[r2SCAN+rVV10] F₄Te (P2₁2₁2₁, No. 19): distance to the next valence band = 0.00 eV
[DFT-r2SCAN] K4Ti2(O2)2F8·H2O (C2/c): distance to the next valence band = 0.00 eV